trigonal MgBe₇S₅Se₃ (P3m1, no. 156) was studied in DFT-HSE06, where its theoretical band gap equals 3.34 eV.